DFT results

| compound | space group | case | method | remark | result |
|---|---|---|---|---|---|
| wurtzite GaN | P63mc | As on N's site next to interstitial Li, charge +1, atom: Ga with 3 N at 1.89 to 1.99 Å, 1 As at 2.28 Å and 1 Li at 2.36 Å, 2.3 Å from the defect | DFT (r2SCAN) | - | Ga Bader charge q (ground state) 1.38 e; defect-induced change in the Bader charge on gallium -0.23 e |
| OH-covered β-Ga2O3(010) (terminal hydroxyl density 5.8 nm⁻², bridging hydroxyl density 5.8 nm⁻²) | - | Ga atom (in CH4GaO; bonded to O and C, and to 2 O of the surface) of the adsorbed product of the step O-GaMe2* + H2O → O-GaMe(OH)* + CH4 (earlier: GaMe3 binds at O-H and loses Me as CH4), coverage 0.73 per nm² | r²SCAN on r²SCAN+rVV10 geometries | the product may have lower forms | ground-state q_Bader(Ga) 1.69 e; final-state Bader charge of Ga, including the core-hole charge 2.05 e; increase in the adsorbate's Bader electron population with the core hole (an overestimate of the charge transfer) 0.34 |